Computed values

With mBJ, we obtain for C4Si (R3m, no. 160) (ε_[0001] = +1.2%, uniaxial) a calculated smallest direct gap of 4.008 eV. With GGA-PBEsol, we obtain for Mg2Gd3Cd (Cmmm, no. 65) (constrained to the Mg2Gd3In lattice) a net magnetic moment of 3.8 μB per atom.